Computed values

Formula	Space group	Case	Method	Result
LiMgCr(PO4)2	Cm, no. 8	-	r²SCAN+U	magnetic moment 0.00 μB per atom
KH	P6_3/mmc, no. 194	-	r²SCAN	magnetic moment 0.00 μB per atom
Zr2CuGa3	Cm	-	r²SCAN	ρ(300 K) for 8 nm × 8 nm wire (r2SCAN, SOC-corrected where applicable) 50.9 μΩ-cm; r2SCAN Drude scattering time τ of electrons at room temperature, including any SOC correction 14.7 fs; r2SCAN Ziman electron-phonon resistivity at 77 K, SOC-corrected where applicable 4.79 μΩ-cm; plasma energy ħω_p calculated with r2SCAN, including any SOC shift 3.30 eV; r2SCAN phonon-limited temperature coefficient of resistivity α at room temperature with any correction for spin-orbit coupling 0.361 % per K; electrical resistivity anisotropy ratio (max/min) 2.22
Li2IrSi3	P6_3/mmc, no. 194	(20-21) surface	r²SCAN	surface energy γ 1.23 J/m²
VO(AsO4)	P4/n, no. 85	-	r²SCAN+U	magnetic moment 0.00 μB per atom
TaW2	Fmmm, no. 69	-	r²SCAN	modulus of rigidity 111 GPa; elastic modulus 295 GPa
Tl3NbSe4	I-43m	-	HSE06	calculated VBM–CBM gap 2.61 eV
Au3Ge2Si3P6	I-43m, no. 217	temperature: 300	HSE06	c-axis κl at room temperature obtained by solving the BTE at the HSE06 level 0.49 W/(m K)
In3GeO6	Ia-3	-	r²SCAN+rVV10, from the optical spectrum	intraband plasma frequency 3.16 eV
Gd5Ru2O12	C2/m, no. 12	-	Boltzmann equation in r²SCAN	wave-like tunneling fraction of the lattice thermal conductivity at room temperature from the Boltzmann transport equation with r2SCAN 3.98 %; mean relative phonon linewidth at room temperature (BTE, r2SCAN) 1.29 %
MgCdZn2Sb4	P2_1, no. 4	temperature: 900, bands: hse06, carriers: holes, doping: 19	AMSET without the carriers' screening of phonons (r²SCAN's bands fitted to HSE06's, with spin-orbit coupling)	hole mobility at 900 K (AMSET) 84 cm²/Vs; μh (AMSET, 900 K, second-best axis) 72 cm²/Vs; fraction of hole scattering due to polar phonons in the pure crystal at 900 K 95 %; Fröhlich scattering rate for holes in the pristine material at 900 K 53.5 per ps; hole mobility at p = 10¹⁹ cm⁻³ and 900 K (AMSET) 76 cm²/Vs; AMSET-predicted p-type electrical conductivity at a carrier density of 10¹⁹ cm⁻³ and T = 900 K 123 S/cm
YScTe2Se2	P-1	temperature: 300	Boltzmann equation in PET-MAD, on a structure that the potential relaxed and DFT didn't	directionally averaged lattice contribution to the thermal conductivity at room temperature (MLFF + BTE) 0.95 W/(m K); maximum directional lattice thermal conductivity κ_lat at room temperature (BTE with MLIP force constants) 1.19 W/(m K); smallest eigenvalue of κ_lat (ML potential, phonon BTE, T = 300 K) 0.76 W/(m K); lattice thermal conductivity anisotropy ratio κ_max/κ_min at room temperature (BTE, machine-learned potential) 1.56; average lattice thermal conductivity without isotope scattering at room temperature from the Boltzmann transport equation with a machine-learned interatomic potential 0.96 W/(m K); mode-averaged relative phonon linewidth ⟨Γ/ω⟩ (MLFF + BTE, 300 K) 4.27 %
Nb5B4N2	Immm, no. 71	-	r²SCAN	average volume per atom 10.5 Å^3/atom
(NO)(PF6)	P2_12_12_1, no. 19	-	HSE06	calculated minimum direct band gap 4.92 eV
SrPbSe2	I4_1/amd, no. 141	carriers: both	HSE06 with spin-orbit coupling where it matters, averaged at 300 K	average hole effective mass (HSE06) 0.29 m₀
ScHfB4	P6/mmm	-	r²SCAN	modulus of rigidity 232 GPa; elastic modulus 516 GPa
Cu3WSbTe3	R3m, no. 160	-	r²SCAN	modulus of rigidity 23 GPa; elastic modulus 58 GPa
Ta3Be2GaC	Fd-3m, no. 227	-	r²SCAN	electrical resistivity due to phonon scattering at room temperature in the direction of highest conductivity, calculated with r²SCAN 137.24 μΩ-cm; resistivity anisotropy ρ_max/ρ_min (r2SCAN) 1.00; phonon-limited resistivity at 77 K from the Ziman formula (r2SCAN) 20.80 μΩ-cm; temperature coefficient of resistivity (TCR) due to electron-phonon scattering at room temperature, calculated with r2SCAN 0.381 % per K; Drude relaxation time at room temperature (r2SCAN) 9.1 fs; unscreened plasma frequency ωp from the r²SCAN functional 1.98 eV
IrPTe	Pbca	-	HSE06	calculated minimum direct band gap 1.59 eV
YRhO3	Pnma, no. 62	-	r²SCAN	E_form -2.45 eV atom⁻¹
(NF3)(CF4)	R3m, no. 160	-	BSE on r²SCAN	nitrogen K-edge XANES linear dichroic signal 15.18 Mb; BSE depth of the lowest-energy N K-edge XAS peak below the CBM 9.7 eV
Na2AgPS4	P2_1, no. 4	-	r²SCAN with the gap of HSE06, with independent particles	extinction coefficient κ of the film at a wavelength of 193 nm 1.10; optical constant n of the film at a wavelength of 193 nm 2.24
Hf2O	Pnnm, no. 58	-	r²SCAN	modulus of rigidity 119 GPa; elastic modulus 294 GPa
ZnIn2SnP4	I-4, no. 82	temperature: 300	Boltzmann equation in PET-MAD, on a structure that the potential relaxed and DFT didn't	directionally averaged lattice contribution to the thermal conductivity at room temperature (MLFF + BTE) 36.70 W/(m K); maximum directional lattice thermal conductivity κ_lat at room temperature (BTE with MLIP force constants) 37.50 W/(m K); smallest eigenvalue of κ_lat (ML potential, phonon BTE, T = 300 K) 35.08 W/(m K); lattice thermal conductivity anisotropy ratio κ_max/κ_min at room temperature (BTE, machine-learned potential) 1.07; average lattice thermal conductivity without isotope scattering at room temperature from the Boltzmann transport equation with a machine-learned interatomic potential 39.00 W/(m K); mode-averaged relative phonon linewidth ⟨Γ/ω⟩ (MLFF + BTE, 300 K) 0.36 %